PbZn$_{4}$Se$_{5}$ [#119]
functional: MS0
hole mass (harmonic mean over directions): 0.299 m_e